{"compound": "Ba1 Ca1 In1 Zn1", "space_group": "F-43m", "method": "TM", "electronic density of states near the Fermi level (within about 0.4 eV) [states/eV per atom]": 0.750}